Within optB86b-vdW, orthorhombic TiTaSi2 in Pmc2_1 (remark: doubtful: it includes the strain energy of another functional's geometry) is found to have a formation energy of -0.59 eV/atom.
Within r2SCAN+rVV10, LaAgIn3 in I4mm is found to have a formation energy of -0.48 eV/atom.
tetragonal ordered In0.25Ga0.25Al0.5N in P-42m was studied in OFR2, where its formation energy equals -0.93 eV/atom.
Within LDA, orthorhombic HfSi2GeO8 in Cmmm is found to have a formation energy of -2.86 eV/atom.